r2SCAN-D4//ωB97X-D3(BJ) run on the gas-phase silylation RuCl4 + SiH2Cl2 → Ru(SiHCl2)Cl3 + HCl (remark: not checked against measurements; a ground state's spin is unsure; part of the path wasn't followed, so the barrier may be higher) finished: 298 K activation enthalpy for the singlet channel measured from the separated-reactant asymptote = 63.0 kJ/mol
PW6B95-D3(BJ)//ωB97X-D3(BJ) run on gas-phase abstraction reaction of F atoms with RhH(CO)₄ to give Rh(CO)₄ and HF (remark: the same calculation in ωB97M-V missed its lab check on activation energies) finished: activation enthalpy at 298 K relative to the separated reactants on the doublet surface = -118.7 kJ/mol
PBE0-D3(BJ)//ωB97X-D3(BJ) run on protolytic elimination of HCl from Ta(NH₂)Cl₄ + NH₃ to form Ta(NH₂)₂Cl₃ in the gas phase (remark: the same calculation in ωB97M-V missed its lab check on activation energies; the saddle lies below the separated products) finished: 298 K activation enthalpy for the singlet channel measured from the separated-reactant asymptote = 41.8 kJ/mol
PBE0-D3(BJ)//ωB97X-D3(BJ) run on the gas-phase oxygen transfer RuCl2(CO)2 + N2O → RuOCl2(CO)2 + N2 (remark: the same calculation in ωB97M-V missed its lab check on activation energies; a far lower saddle may exist) finished: 298 K activation enthalpy for the singlet channel measured from the separated-reactant asymptote = 106.6 kJ/mol
r2SCAN-D4//ωB97X-D3(BJ) run on protolytic elimination of CH₄ from SiCl(CH₃)₂(OH) + H₂O to form SiCl(CH₃)(OH)₂ in the gas phase (remark: the same calculation in ωB97M-V missed its lab check on activation energies) finished: 298 K activation enthalpy for the singlet channel measured from the separated-reactant asymptote = 143.1 kJ/mol
PBE0-D3(BJ)//ωB97X-D3(BJ) run on protolytic elimination of CH₄ from BH(CH₃)₂ + H₂ to form BH₂CH₃ in the gas phase (remark: the same calculation in ωB97M-V missed its lab check on activation energies) finished: 298 K activation enthalpy for the singlet channel measured from the separated-reactant asymptote = 78.6 kJ/mol
r2SCAN-D4//ωB97X-D3(BJ) run on the gas-phase ligand exchange SiHCl3 + SiF4 → SiHCl2F + SiClF3 (remark: not checked against measurements) finished: 298 K activation enthalpy for the singlet channel measured from the separated-reactant asymptote = 155.0 kJ/mol
PW6B95-D3(BJ)//ωB97X-D3(BJ) run on protolytic elimination of CH₄ from Sn(CH₃)₄ + HI to form Sn(CH₃)₃I in the gas phase (remark: the same calculation in ωB97M-V missed its lab check on activation energies) finished: 298 K activation enthalpy for the singlet channel measured from the separated-reactant asymptote = 72.6 kJ/mol